According to r²SCAN, a mercury-for-cadmium substitution in cinnabar-type cadmium telluride (1 in 12) has a calculated widest gap in the density of states around E_F of 0.414 eV and a calculated HOMO-LUMO energy gap ΔE_HL of 0.414 eV. Measurements on undoped CdTe (F-43m) find a band gap of 1.45 eV (bulk).

According to mBJ, M'-lutetium tantalate (#13) has a calculated widest gap in the density of states around E_F of 5.357 eV and a calculated HOMO-LUMO energy gap ΔE_HL of 5.357 eV.

At the DSH level, Br substituting for F (site 3 of 4) in Ba2WO3F4 (Cc) (1 in 16) shows a calculated widest gap in the density of states around E_F of 5.820 eV and a calculated HOMO-LUMO energy gap ΔE_HL of 5.820 eV.

At the r2SCAN+rVV10 level, a cadmium-for-lutetium substitution in fergusonite lutetium niobate (#15) (1 in 4) shows a calculated widest gap in the density of states around E_F of 3.874 eV and a calculated HOMO-LUMO energy gap ΔE_HL of 0.000 eV.

According to r2SCANh, a neutral phosphorus antisite on the arsenic site in trigonal AsB6P2Sb3 (#156) (48-atom cell) has a calculated widest gap in the density of states around E_F of 1.036 eV and a calculated HOMO-LUMO energy gap ΔE_HL of 1.036 eV.

According to HSE, a neutral sulfur antisite on the selenium site in a sheet of SSeSn (24-atom cell) has a calculated widest gap in the density of states around E_F of 1.962 eV and a calculated HOMO-LUMO energy gap ΔE_HL of 1.962 eV.

At the HSE06+D3(BJ) level, a phosphorus-for-sulfur substitution in orthorhombic MoSTe (#62) (1 in 8) (remark: doubtful: a missing or small moment may come from starting with too little spin, or none) shows a calculated widest gap in the density of states around E_F of 0.453 eV, a calculated HOMO-LUMO energy gap ΔE_HL of 0.000 eV, a net spin magnetic moment per cell of 0.000 μB and a maximum spin magnetic moment on a single atom of 0.000 μB.

At the EV93 level, cubic KNaRbSb (#216) shows a calculated widest gap in the density of states around E_F of 1.144 eV and a calculated HOMO-LUMO energy gap ΔE_HL of 1.144 eV.

According to HSE, Pb substituting for Sb in a sheet of Sb2Te3 (12.5% Pb) has a calculated widest gap in the density of states around E_F of 0.959 eV and a calculated HOMO-LUMO energy gap ΔE_HL of 0.000 eV.

According to r2SCAN+D3(BJ), a neutral Zn interstitial in ZnSbI (Cmcm) (30-atom cell) has a calculated widest gap in the density of states around E_F of 0.921 eV and a calculated HOMO-LUMO energy gap ΔE_HL of 0.921 eV.

At the HSE level, a barium-for-cesium substitution in hexagonal At3CaCs (#194) (1 in 6) shows a calculated widest gap in the density of states around E_F of 3.046 eV and a maximum spin magnetic moment on a single atom of 0.022 μB.

According to M05, alpha-cadmium diphosphide has a calculated widest gap in the density of states around E_F of 2.789 eV and a calculated HOMO-LUMO energy gap ΔE_HL of 2.789 eV. In the lab, CdP2 (phase not stated) shows a band gap of 2.02 eV.